Calculated properties

HSE06 gives Si on the Al site adjacent to C on the Al site in corundum (Al2O3) (ground-state configuration in each charge state) (remark: not checked against measurements) a relaxation volume (charge +2, Fermi level at the valence band top) of -1.2 Å³, a relaxation volume (charge +2, Fermi level at the conduction band bottom) of 15.2 Å³, a slope of the formation energy with tensile biaxial strain in the (001) plane (charge +2, Fermi level at the valence band top) of 335 meV/% and a slope of the formation energy with tensile strain under uniaxial stress along [100] (charge +2, Fermi level at the valence band top) of 117 meV/%.